Compound	Case	Functional	Remark	Si-29 contact hyperfine constant [MHz]	Anisotropic ²⁹Si hyperfine constant b (A∥ = a + 2b) [MHz]
silicon (Si)	(Al_Si–Al_Si) defect complex, charge -1, spin 1/2, about D3d symmetry, nucleus: Si with 4 Si at 2.36 Å, 4.37 Å from the atom with the most spin, mean of 6 alike	PBEsol on HSE06 geometries	the isotropic part lacks core polarization	1.21	-0.26